First-principles data

Ru(0001) + 4.0 O nm⁻² (terrace), etch step *RuO3 + *O → RuO4(g) (the Ru is an adatom, and takes O from the terrace), 1.01 nm² slab cell
functional: r2SCAN+rVV10
remark: not checked against measurements; other bonds change too
reaction energy (to the separated products): 5.16 eV
reaction energy (to the adsorbed products, before desorption): 0.68 eV
desorption energy of the gaseous product: 4.48 eV
desorption energy of the gaseous product (from its lowest adsorbed form found): 4.58 eV

clean Si(111)(2×2) with adatoms, band of the Si-H stretch of SiH bonded to two Cl and Si (one mode per cell) at the reacting site after the step SiH2Cl2(g) → SiHCl2* + H* (at an adatom and the nearest rest atom (bare Si and bare Si)), 1.5 nm² per periodic cell
functional: r2SCAN+rVV10
remark: the product may have lower forms
mean length of the stretching bonds: 1.478 Å
Cartesian force constant between the bond's two atoms (along the bond): 17.4 eV/Å²

monoclinic HfO2 [P21/c], Lu on Hf's site next to Si on Hf's site, charge 0, spin 1/2, about C1 symmetry, nucleus: Lu with 7 O at 2.13 to 2.85 Å, part of the defect, 4.64 Å from the atom with the most spin
functional: r2SCAN on HSE06 geometries
remark: a lower, rearranged state exists
net spin on the atom (in its Voronoi cell): 0.004 electrons

Si on Se's site in free-standing monolayer PdSe2 (pentagonal)
functional: dielectric-dependent range-separated hybrid r2SCAN
most stable charge with Fermi level in mid gap: 0.00 e
highest stable charge: 0.00 e
lowest stable charge: -1 e

zinc blende ZnO with Sn on 4.17% of the cation sites and compensating vacancies on 4.17% of the cation sites, stress-free, one quasi-random Zn44Sn2O48 cell
functional: r2SCAN+rVV10
remark: not checked against measurements
lattice constant a: 4.552 Å

a single W adatom on Mo(110) with Pd in a quarter of its top layer
functional: transition-state theory on r2SCAN+rVV10
remark: not checked against measurements; the added element's arrangement is assumed; the prefactor is assumed, and may be tenfold off
rate per path of exchange with a surface atom (25 °C): 0.00015 s⁻¹
rate per path of exchange with a surface atom (100 °C): 0.26 s⁻¹
rate per path of exchange with a surface atom (250 °C): 1200 s⁻¹
rate per path of exchange with a surface atom (400 °C): 130000 s⁻¹

rutile GeO₂ (P42/mnm) doped with Ti on 6.25% of the Ge sites (2.2×10²¹ cm⁻³), periodic charge-neutral doping, pristine r2SCAN lattice constants, SOC not included
functional: LAK on r2SCAN geometries
remark: the same calculation in HSE06 missed its lab check; other states lie between the host-like edges
computed change in the band gap on doping (between the host-like band edges): 0.291 eV

α-Al2O3 [R-3c], Ga on Al's site next to Y on Al's site, charge +1, spin 1/2, about C1 symmetry, nucleus: Al with 6 O at 1.80 to 2.02 Å, 2.0 Å from the atom with the most spin
functional: HSE06
quadrupole coupling eQVzz/h of ²⁷Al: 4.72 MHz
field-gradient asymmetry η: 0.81
net spin on the atom (in its Voronoi cell): -0.006 electrons
net s spin on the atom (in its PAW sphere): -0.001 electrons
net p spin on the atom (in its PAW sphere): -0.003 electrons
net d spin on the atom (in its PAW sphere): -0.002 electrons

clean anatase-TiO₂(101) slab, Cl atom (bonded to Al) of intact adsorbed AlCl3, 0.86 nm⁻² coverage
functional: PBEsol ΔSCF on r2SCAN+rVV10 geometries
remark: not checked against measurements
core-level Cl 2p3/2 binding-energy shift (relative to Cl bonded to Al in gaseous AlCl3): -2.21 eV

amorphous oxide of In and Zn in the atomic ratio 2:1, In atom (bonded to 5 O; 2.80 Å from the defect) at two interstitial H from a split H2 (charge 0; as one H on metal and a hydroxyl; the metals nearest to either H are Zn at 1.7 Å, In at 2.1 Å, In at 2.6 Å, In at 2.8 Å and In at 2.9 Å)
functional: HSE06 on r2SCAN geometries
remark: such values missed their lab check, which had only other elements; a learned potential made the glass
quadrupole coupling C_Q of ¹¹⁵In: 171 MHz

cobalt [P6₃/mmc], free-standing 2.38 nm thick (0001) film, number of atomic layers N = 12
functional: RPBE on rescaled PBEsol geometries
remark: not checked against measurements
excess energy over the bulk crystal (0 K): 0.107 eV/atom
excess energy per nominal surface area (0 K): 1.87 J/m²

α-cristobalite SiO₂(101) with 4.9 Q³ silanols/nm², Sb atom (in C2H5OSb; bonded to O, and to O of the surface) of the adsorbed product of the step O-Sb(OEt)2* + H → O-Sb(OEt)* + EtOH (earlier: Sb(OEt)3 binds at O-H and loses OEt as EtOH), 0.61 nm⁻² coverage
functional: HSE06 ΔSCF on r2SCAN+rVV10 geometries
remark: its lab check passed, but had no case like this; its calibration, in a metal, may not carry over; the product may have lower forms; less sure, as electrons probably drifted into a level that the hole pulls down; about the mean of a spin-split line
core-level Sb 3d5/2 binding energy (from the vacuum level of the adsorbate-free surface, calibrated to one measured line): 535.76 eV

amorphous In-Ga-Zn oxide (In:Ga:Zn = 2:1:3), O atom (bonded to 1 In, 1 Ga and 2 Zn; 2.95 Å from the defect) at an O vacancy (charge 0; the missing O was bonded to 2 In and 1 Zn; nearest metals Zn at 1.3 Å, In at 2.1 Å, In at 2.2 Å, Ga at 2.9 Å and Ga at 3.0 Å)
functional: r2SCAN
remark: not checked against measurements; a learned potential made the glass; with the core hole its sign may differ
initial-state O 1s binding-energy shift (relative to its element's mean in the defect-free film): -0.48 eV
initial-state O 1s binding-energy shift (relative to the same atom without the defect): -0.03 eV

clean GaN(101̄0) surface, ordered monolayer of the sulfonic acid C4H10O3S (R-SO3H → RSO3* + H*, R = butyl, H* on a surface anion), grafting density 4.06 molecules/nm², 2 per simulation cell
functional: optB88-vdW on rev-vdW-DF2 geometries
remark: this kind of calculation missed its lab check; such changes were mostly too negative
change in work function on coating (the step in the vacuum level, with no band bending): -0.58 eV

the gas-phase reaction Al(OAc)3 → Al(OAc)2 + OAc
functional: CCSD(T)//PBE0-D3(BJ)
remark: not checked against measurements; the program warned about an electronic state
bond dissociation enthalpy at 298 K: 588.9 kJ/mol

vacant oxygen site near the boundary between the Al₂O₃ overlayer and arsenic-terminated GaAs(001), located 1.8 Å into the amorphous Al₂O₃ film from interface 1, the upper As-terminated (001) GaAs surface, bonded to 3 Al atoms
functional: HISS
remark: one site in one model; one charge is only metastable; the glass itself may hold the carrier; the same calculation in HSE06 missed its lab check
transition level above valence band of GaAs (0/-1): 1.68 eV
transition level above valence band of GaAs (0/-2): 1.67 eV
transition level above valence band of GaAs (-1/-2): 1.67 eV

an α-In2Se3-type monolayer of AlInTe3 (Te-Al-Te-In-Te from the bottom), the polar form is the one with its fourfold metal below, uniform polarization reversal at fixed lattice, starting with the fourfold metal below and sixfold above, s is the path length over all atoms
functional: r2SCAN+rVV10
remark: not checked against measurements
energy relative to the start at s = 5.06 Å: 71.0 meV per 5-atom cell

Mo3Al [Pm-3n], Cr3Si-type structure, in tension along [100], other stresses relaxed
functional: r2SCAN
strain energy (at 15% tensile strain): 294.9 meV/atom
strain energy (at 17.5% tensile strain): 378.1 meV/atom

SiHF adsorbate on Ir(100)
functional: rev-vdW-DF2
net Bader charge on the adsorbate: 0.70 e
work function change on adsorption (one adsorbate per 1.19 nm²): 0.07 eV
highest harmonic wavenumber of the adsorbate: 2123 cm-1

metal-ferroelectric-metal stack of (111)-oriented Pca2_1 Hf₀.₅Zr₀.₅O₂ and Rh(111) electrodes at zero bias, 6 cation planes thick, ordered alloy, fcc Rh strained to fit the film, abrupt single-domain model, polarization counted from cubic fluorite, with 1 O added for each outermost cation at its top interface, polarized away from the top interface, at the interface that the polarization points toward
functional: r2SCAN+rVV10
remark: not checked against measurements
areal density of contacts from the film's O to the electrode's Rh: 6.6 per nm²
shortest length of contacts from the film's O to the electrode's Rh: 2.02 Å
mean length of contacts from the film's O to the electrode's Rh: 2.06 Å
areal density of contacts from the film's Zr to the electrode's Rh: 17.7 per nm²
shortest length of contacts from the film's Zr to the electrode's Rh: 2.91 Å
mean length of contacts from the film's Zr to the electrode's Rh: 3.38 Å

Si–N bond-breaking reaction between OH⁻ and a cluster mimicking silicon nitride (SiF₃-NHSiF₃) under aqueous conditions, 1 M etchant, 3 more waters treated explicitly, associative channel
functional: r2SCAN-D4/SMD//B3LYP-D4
remark: this method missed its lab check
Gibbs energy of the reactant complex relative to the separated reactants (25 °C): -35.7 kJ/mol
Gibbs energy of the first transition state relative to the separated reactants (Si-O forms and 2 H transfers, 25 °C): -6.5 kJ/mol
Gibbs energy of the first intermediate relative to the separated reactants (adduct, 25 °C): -99.0 kJ/mol
Gibbs energy of the second intermediate relative to the separated reactants (adduct, 25 °C): -60.6 kJ/mol
Gibbs energy of the third transition state relative to the separated reactants (Si-N breaks and 2 H transfers, 25 °C): -27.5 kJ/mol
Gibbs energy of the product complex relative to the separated reactants (25 °C): -112.2 kJ/mol

reaction 11/3 Al(CH3CH(CH2)CH3)3(g) + 1/2 [NiCl2]2(g) → NiAl3(s) + 2/3 AlCl3(g) + 11 CH3C(CH2)CH3(g) + 11/2 H2(g)
functional: rev-vdW-DF2
remark: this method missed its lab check, putting depositions too far uphill
electronic reaction energy: 3.05 eV
reaction free energy with each gas at 1 bar (200 °C): -7.43 eV
reaction free energy with each gas at 1 bar (300 °C): -9.28 eV
reaction free energy with each gas at 1 bar (400 °C): -11.14 eV

N_O with added H near the a-HfO₂/a-In₂O₃ interface, in the amorphous In₂O₃, 0.6 Å away from interface 1
functional: HSE06
remark: one site in one model; includes a wider rearrangement of the stack; a lower state of another sort isn't counted; not checked against measurements
binding energy (positive if bound) relative to a free H atom (Fermi level at the CBM of amorphous In2O3): 3.71 eV

gas-phase ligand exchange between TiHBr₃ and AlH₃ to form TiH₂Br₂ and AlH₂Br
functional: ωB97X-D3(BJ)
Ti-Br distance (reacting bond in the first reactant): 2.30 Å
Ti-Br Mayer bond order (reacting bond in the first reactant): 1.20
Hirshfeld charge on the Ti in the first reactant: 0.34 e
Al-H distance (reacting bond in the second reactant): 1.59 Å
Al-H Mayer bond order (reacting bond in the second reactant): 0.95
Hirshfeld charge on the Al in the second reactant: 0.49 e